Relaxed structures from a DFT study of interstitial H near the interface of HfO2 on GaN(0001)

They can include metastable forms and reference structures, such as a clean host or a free molecule. Learned potentials proposed many of the starting structures, and made any amorphous part.

A periodic cell (Ga150H9Hf72N150O146, net moment 1 μB), relaxed in HSE06:
527
Lattice="11.037 11.47 0 -11.92 11.47 0 0.3635 -0.1144 23.3649" pbc="T T T"
N -2.541 2.595 0.078
N 2.565 3.984 0.112
N -6.593 6.398 0.137
N 4.895 6.387 0.132
N -1.219 7.867 0.091
N -10.476 10.258 0.126
N 0.998 10.255 0.118
N -5.192 11.889 0.083
N 6.293 11.893 0.099
N -2.969 14.071 0.099
N -6.144 14.857 0.085
N 5.333 14.866 0.092
N -1.649 19.339 0.099
N 0.573 1.59 0.183
N -0.509 4.722 0.157
N 1.845 7.026 0.155
N -4.468 8.633 0.21
N 7.012 8.63 0.213
N -7.307 9.347 0.219
N 4.174 9.345 0.216
N 0.152 13.072 0.178
N 2.137 15.459 0.154
N -0.938 16.194 0.183
N 1.417 18.508 0.183
N -3.469 5.637 0.278
N -2.138 10.928 0.327
N 9.337 10.928 0.332
N 3.224 12.457 0.338
N -3.901 17.104 0.274
N -8.251 12.454 0.36
Ga 4.37 4.573 0.725
Ga 0.559 8.429 0.702
Ga -2.645 9.075 0.721
Ga 3.936 16.05 0.743
Ga 0.123 19.904 0.715
Ga -3.086 20.542 0.715
Ga -0.751 2.91 0.818
Ga -3.935 3.792 0.788
Ga 1.257 5.263 0.803
Ga -1.645 6.112 0.832
Ga -5.629 10.078 0.847
Ga 5.847 10.074 0.844
Ga -8.675 10.602 0.771
Ga 2.803 10.597 0.756
Ga -3.428 12.315 0.791
Ga 8.051 12.312 0.811
Ga -1.187 14.383 0.824
Ga -4.371 15.256 0.783
Ga 0.821 16.743 0.825
Ga -2.079 17.583 0.835
Ga 3.56 7.613 0.898
Ga -6.525 13.101 0.862
Ga 4.952 13.104 0.859
Ga -9.672 13.679 0.894
Ga 1.816 13.679 0.917
Ga 3.123 19.091 0.927
Ga -4.84 6.86 0.958
Ga -11.809 11.388 0.993
Ga -0.324 11.395 0.981
Ga -5.28 18.324 0.954
N 4.44 4.575 2.722
N 0.513 8.392 2.707
N -2.593 9.133 2.723
N 4.006 16.05 2.737
N 0.077 19.866 2.717
N -3.034 20.608 2.719
N -0.806 3.002 2.789
N -3.903 3.815 2.761
N 1.352 5.318 2.766
N -1.705 6.102 2.786
N -7.895 7.625 2.845
N 3.576 7.622 2.823
N -5.648 9.974 2.799
N 5.829 9.977 2.798
N -8.743 10.669 2.761
N 2.734 10.672 2.753
N -3.449 12.228 2.752
N 8.029 12.235 2.768
N -6.539 13.01 2.795
N 4.937 13.013 2.795
N -9.653 13.729 2.829
N 1.835 13.727 2.844
N -1.237 14.469 2.795
N -4.345 15.285 2.754
N 0.92 16.792 2.783
N -2.141 17.574 2.787
N -4.812 6.855 2.858
N -0.37 11.417 2.878
N -5.254 18.326 2.853
N -0.814 22.888 2.887
Ga -2.578 2.539 3.422
Ga 2.692 4.061 3.402
Ga -0.398 4.801 3.413
Ga -3.459 5.586 3.442
Ga 4.886 6.335 3.426
Ga 1.794 7.105 3.4
Ga -1.252 7.894 3.386
Ga -4.342 8.665 3.416
Ga 7.135 8.668 3.407
Ga -7.417 9.424 3.414
Ga 4.059 9.42 3.401
Ga -10.493 10.144 3.426
Ga 0.985 10.138 3.417
Ga -2.165 10.91 3.407
Ga 9.312 10.911 3.415
Ga -5.206 11.744 3.424
Ga 6.268 11.745 3.43
Ga 3.174 12.447 3.415
Ga -8.31 12.452 3.403
Ga -3.017 14.003 3.402
Ga -6.125 14.805 3.388
Ga 5.355 14.804 3.401
Ga 2.258 15.531 3.415
Ga -0.834 16.271 3.413
Ga -3.899 17.057 3.426
Ga 4.451 17.805 3.446
Ga 1.357 18.578 3.414
Ga -1.693 19.369 3.38
Ga 0.503 1.751 3.463
Ga 0.068 13.215 3.466
N -6.118 14.778 5.342
N -1.704 19.36 5.347
N 0.493 1.764 5.403
N 2.7 4.063 5.361
N -0.393 4.815 5.378
N -3.472 5.587 5.395
N 4.908 6.351 5.369
N 1.808 7.108 5.365
N -1.264 7.88 5.358
N -4.347 8.643 5.374
N 7.132 8.649 5.363
N -7.431 9.405 5.368
N 4.047 9.402 5.358
N 0.954 10.151 5.372
N -2.152 10.919 5.361
N 9.324 10.927 5.367
N -5.218 11.707 5.365
N 6.258 11.712 5.373
N -8.32 12.459 5.354
N 3.165 12.456 5.367
N 0.063 13.224 5.402
N -3.023 13.991 5.363
N 8.452 14.001 5.386
N 5.36 14.778 5.356
N 2.266 15.53 5.372
N -0.827 16.286 5.376
N -3.91 17.06 5.373
N 4.47 17.818 5.389
N 1.374 18.581 5.377
N 0.514 21.633 5.378
Ga 2.273 2.268 5.98
Ga -0.823 3.043 6.038
Ga 4.471 4.57 5.981
Ga 1.371 5.329 6.009
Ga -1.703 6.102 6.016
Ga -4.805 6.868 6.022
Ga 6.676 6.87 5.995
Ga 3.578 7.624 5.992
Ga 0.491 8.378 6.02
Ga -2.586 9.146 6.023
Ga 8.891 9.15 6.018
Ga -5.67 9.92 6
Ga 5.808 9.92 5.995
Ga -8.755 10.675 5.997
Ga 2.72 10.668 5.991
Ga -0.383 11.427 5.989
Ga 11.093 11.438 5.995
Ga -3.456 12.202 6.005
Ga 8.019 12.207 6.015
Ga -6.549 12.98 5.96
Ga 4.932 12.985 5.984
Ga 1.838 13.736 5.991
Ga -1.262 14.504 6.012
Ga -4.347 15.271 5.982
Ga 7.12 15.271 6.018
Ga 4.032 16.037 6.006
Ga 0.939 16.796 6.014
Ga -2.143 17.579 5.991
Ga 3.146 19.097 6.005
Ga 0.05 19.856 6.009
N 2.273 2.266 7.924
N 4.48 4.568 7.921
N -5.681 9.911 7.946
N 5.799 9.91 7.943
N -8.763 10.674 7.943
N 2.71 10.662 7.935
N -0.386 11.44 7.938
N 11.09 11.456 7.947
N -6.542 12.96 7.898
N 4.942 12.973 7.927
N 1.84 13.734 7.939
N -4.34 15.263 7.931
N 4.038 16.035 7.947
N -2.154 17.581 7.947
N -0.819 3.049 8.011
N 1.368 5.327 7.978
N -1.715 6.095 7.98
N -4.818 6.869 7.985
N 6.668 6.872 7.952
N 3.572 7.617 7.953
N 0.476 8.376 7.984
N -2.588 9.148 7.982
N 8.889 9.156 7.974
N -3.453 12.182 7.957
N 8.021 12.192 7.967
N -1.258 14.502 7.973
N 7.115 15.261 7.977
N 0.94 16.795 7.986
N 3.145 19.094 7.965
N 0.037 19.862 7.962
Ga 2.722 4.045 8.541
Ga 3.179 12.449 8.531
Ga -8.305 12.469 8.531
Ga -6.122 14.741 8.513
Ga 0.525 1.752 8.592
Ga -0.396 4.846 8.649
Ga -3.489 5.59 8.59
Ga 4.902 6.348 8.581
Ga 1.814 7.114 8.603
Ga -4.359 8.663 8.626
Ga 7.123 8.655 8.619
Ga -7.436 9.408 8.598
Ga 4.04 9.399 8.582
Ga 0.935 10.178 8.569
Ga -2.121 10.921 8.637
Ga 9.351 10.927 8.633
Ga -5.233 11.686 8.571
Ga 6.245 11.684 8.582
Ga 0.08 13.209 8.573
Ga -3.032 13.966 8.559
Ga 8.439 13.972 8.585
Ga 5.332 14.75 8.597
Ga 2.295 15.508 8.579
Ga -0.852 16.305 8.584
Ga -3.923 17.063 8.557
Ga 4.448 17.804 8.625
Ga 1.375 18.606 8.577
Ga -1.726 19.352 8.633
Ga 0.496 21.658 8.559
Ga -1.294 7.87 8.653
N 3.208 12.435 10.447
N -6.116 14.72 10.432
N 2.758 4.034 10.475
N -3.526 5.582 10.537
N 4.878 6.343 10.546
N 4.031 9.396 10.532
N 0.927 10.19 10.507
N -5.225 11.674 10.513
N 6.256 11.663 10.525
N -8.282 12.478 10.454
N 0.102 13.217 10.532
N -3.032 13.941 10.526
N 5.309 14.738 10.544
N 2.31 15.497 10.533
N -3.946 17.049 10.5
N 1.351 18.614 10.543
N 0.49 21.679 10.492
N 0.554 1.77 10.566
N 1.793 7.108 10.588
N -1.308 7.858 10.622
N -4.371 8.685 10.575
N 7.117 8.66 10.569
N -7.452 9.416 10.558
N -2.092 10.925 10.604
N 9.376 10.933 10.597
N 8.433 13.953 10.554
N -0.869 16.309 10.565
N 4.412 17.793 10.593
N -1.729 19.349 10.594
N -0.394 4.86 10.668
Ga -1.253 14.487 11.04
Ga -4.377 15.245 11.005
Ga 7.077 15.244 11.047
Ga 0.95 16.773 10.98
Ga 2.363 2.266 11.118
Ga -0.822 3.027 11.074
Ga 4.525 4.52 11.114
Ga 1.461 5.27 11.135
Ga -4.84 6.905 11.114
Ga 6.669 6.873 11.123
Ga 0.458 8.436 11.108
Ga -8.777 10.722 11.085
Ga 2.707 10.688 11.087
Ga -3.478 12.132 11.138
Ga -6.526 12.964 11.145
Ga 1.911 13.688 11.082
Ga 0.028 19.93 11.112
Ga 3.568 7.641 11.17
Ga 5.772 9.92 11.239
Ga 7.996 12.135 11.16
Ga 4.943 12.936 11.175
Ga 3.118 19.117 11.178
Ga -1.819 6.106 11.326
Ga -2.61 9.158 11.335
Ga 8.875 9.152 11.324
Ga -5.708 9.951 11.26
Ga -0.336 11.455 11.286
Ga 11.133 11.455 11.25
Ga 4.03 15.998 11.344
Ga -2.225 17.58 11.263
O 1.271 16.884 12.797
O -0.897 2.803 12.927
O 2.079 5.257 12.936
H -2.628 9.234 12.894
H 8.844 9.245 12.882
O 2.588 10.852 12.902
O -8.972 11.04 12.867
O -6.55 12.757 12.947
O 2.059 13.508 12.915
O -1.308 14.272 12.896
O -4.421 15.106 12.858
O 7.054 15.14 12.912
O -7.099 15.678 12.933
O 2.493 2.392 13.01
O 6.443 6.83 12.966
O -5.084 6.964 12.954
O 0.618 8.599 12.982
O 4.962 12.69 12.982
O -2.64 17.679 13.038
O 0.229 20.163 12.986
O 0.329 0.111 13.121
O -2.372 6.17 13.105
O 3.422 7.828 13.062
O 5.679 9.869 13.094
O -5.804 9.977 13.123
O -3.588 12.066 13.056
O 7.878 12.087 13.076
O 2.978 19.284 13.075
O -0.058 11.567 13.158
O 4.303 15.891 13.222
H 1.218 16.093 13.425
Hf -3.1 13.931 13.845
Hf 1.586 7.043 13.871
Hf 8.355 13.941 13.899
Hf 1.125 18.614 13.914
Hf 0.696 1.956 13.977
Hf -4.842 5.24 14.034
Hf 0.312 13.539 14.009
Hf 3.447 12.293 14.119
Hf -5.414 16.511 14.095
Hf 5.186 7.967 14.155
Hf -6.345 8.133 14.212
Hf -7.983 12.308 14.159
Hf 3.384 4.335 14.332
Hf 1.184 10.178 14.292
Hf -10.26 10.261 14.359
O -0.01 5.965 14.638
O 4.749 5.992 14.609
Hf 6.866 11.036 14.563
Hf -4.568 11.103 14.603
O 1.271 15.228 14.647
O -0.459 17.603 14.713
O 4.593 17.725 14.854
O -2.56 4.128 15.043
Hf -1.979 6.223 15.035
O -4.652 9.015 14.986
O 6.807 8.985 14.975
O -3.087 15.598 14.971
Hf -2.472 17.663 14.979
O -10.045 12.293 15.148
O 1.488 3.416 15.197
O -8.377 10.479 15.167
Hf 3.483 15.981 15.238
O 2.952 10.562 15.278
O 1.453 12.51 15.283
O -1.503 13.251 15.334
O -1.044 1.875 15.367
O 2.448 5.919 15.4
O 1.404 8.296 15.438
O -4.194 13.134 15.418
O -7.954 13.996 15.441
O 2.081 17.512 15.4
O -6.329 11.852 15.547
O 7.282 13.18 15.497
O 1.001 19.834 15.521
O 5.167 11.716 15.559
O 3.711 13.835 15.608
O -4.488 17.795 15.564
O -3.937 6.321 15.662
O 5.535 15.57 15.724
O -0.088 10.248 15.841
O -5.903 15.54 15.783
O -0.642 21.661 15.781
O -2.934 10.703 15.905
O 8.495 10.729 15.882
O 4.263 8.348 16.049
O -1.742 7.977 16.229
O -7.234 8.429 16.181
Hf 0.3 16.336 16.16
O -2.246 19.421 16.215
Hf 0.731 4.954 16.314
Hf -3.662 8.802 16.677
Hf 7.812 8.814 16.668
Hf -1.254 11.657 16.69
Hf 10.225 11.655 16.67
Hf 5.624 13.577 16.717
Hf -5.813 13.69 16.704
O -1.447 5.286 16.826
Hf -2.398 14.672 16.775
O -1.965 16.768 16.802
Hf -2.098 3.175 16.885
Hf 4.183 10.275 16.865
Hf -7.254 10.428 16.864
Hf 3.011 7.063 17.026
Hf -9.38 13.673 17.038
O 2.101 15.517 17.008
Hf 2.165 13.403 17.081
Hf 2.438 18.67 17.057
Hf 0.052 8.607 17.159
O 6.219 10.049 17.201
O -5.222 10.13 17.162
O 4.034 17.06 17.159
Hf -0.481 20.047 17.161
O 2.47 4.355 17.337
O 4.694 5.856 17.337
Hf -4.856 5.442 17.42
O 0.813 6.619 17.448
Hf -5.174 16.903 17.416
O 0.311 18.017 17.419
O 0.821 1.245 17.528
O -4.288 14.903 17.498
O 7.079 14.953 17.537
O -0.101 3.664 17.646
O 0.401 12.705 17.645
O -8.403 11.965 17.735
O -0.501 15.243 17.719
O 2.16 8.892 17.841
O -4.668 7.466 17.934
O 6.932 7.461 17.936
O 3.122 11.82 17.862
O -2.076 12.997 18.012
O 9.342 12.956 18.018
O 1.532 20.348 17.964
O -7.493 14.253 18.111
O -0.844 10.199 18.191
O 3.962 14.147 18.221
O -1.289 21.693 18.172
O -5.805 12.345 18.334
O 5.754 12.337 18.355
O -3.267 9.507 18.674
O 8.245 9.523 18.68
Hf 3.874 4.69 18.795
O -3.063 5.806 18.772
Hf 3.241 16.033 18.808
Hf -1.476 17.059 18.774
O -3.465 17.241 18.793
Hf -1.091 5.609 18.853
O -7.061 9.85 18.856
O 4.463 9.832 18.913
O 2.619 18.065 19.04
O 3.078 6.679 19.094
O -0.901 7.62 19.106
O -1.383 19.099 19.085
Hf 0.038 2.266 19.189
Hf -5.082 10.528 19.175
Hf 6.44 10.497 19.183
Hf -0.409 13.805 19.224
O -6.01 16.248 19.236
O 5.309 16.3 19.215
O 2.085 2.797 19.332
O 1.602 14.607 19.378
Hf -7.565 12.563 19.629
O -1.42 3.726 19.651
Hf -3.604 7.556 19.739
Hf 2.894 8.884 19.733
Hf 3.983 12.471 19.703
O -1.86 15.226 19.682
Hf -3.957 18.993 19.739
Hf -8.626 8.945 19.767
Hf -1.801 10.456 19.947
Hf 9.697 10.438 19.955
O -0.041 0.552 20.302
O -0.484 12.032 20.296
O -9.077 10.73 20.409
O -3.535 11.609 20.408
O 7.996 11.609 20.444
O -5.024 8.901 20.467
O 6.498 8.864 20.455
O 2.432 10.661 20.464
O -6.169 11.497 20.744
O -6.349 13.929 20.704
O 5.16 13.901 20.736
O 5.384 11.464 20.792
O 3.908 4.676 20.941
O 1.327 5.146 20.85
O 1.403 7.897 20.88
O 0.983 19.364 20.888
O -1.446 5.906 21.047
O -2.404 8.694 20.96
O 3.428 16.129 20.972
O 0.838 16.67 21.037
O -2.815 20.17 20.989
O -7.44 7.912 21.097
O 4.042 7.893 21.13
Hf 5.683 15.831 21.128
O -1.911 17.404 21.054
O -4.621 6.42 21.176
O -0.298 9.852 21.238
O 2.466 12.988 21.186
Hf -5.751 15.837 21.158
O -5.02 17.882 21.192
O -0.701 21.312 21.233
O 0.171 2.841 21.295
Hf -0.597 7.804 21.277
O -8.967 12.967 21.311
O -0.296 14.305 21.321
O -3.981 14.853 21.289
O 7.491 14.891 21.272
Hf -1.02 19.254 21.288
Hf 2.114 3.345 21.427
Hf 2.67 6.417 21.457
Hf -4.793 12.781 21.491
Hf 6.747 12.788 21.516
Hf 1.634 14.843 21.506
Hf 2.254 17.899 21.502
Hf -10.471 11.422 21.627
Hf 1.013 11.405 21.602
Hf -1.489 3.936 21.679
Hf -1.939 15.435 21.684
Hf -5.699 8.013 22.094
Hf 5.807 7.997 22.076
H -3.222 5.75 22.653
H -1.672 10.818 22.683
H 9.795 10.831 22.687
H -7.942 12.447 22.709
H 3.543 12.455 22.69
H -3.653 17.237 22.652
